Calculated properties

r²SCAN+rVV10 predicts that a surface W atom (bonded to 10 W, and to F of the adsorbate; 0.1 Å above the adsorbate-free surface's top heavy atom; one of 3 alike) beside intact adsorbed HfF4 on adsorbate-free W(110) (coverage 0.88 × 10¹⁴ cm⁻²) has a W-W bond length (min) of 2.71 angstrom, a largest bond length d(W–W) of 3.22 angstrom and a W–F(ads) bond length of 2.16 angstrom.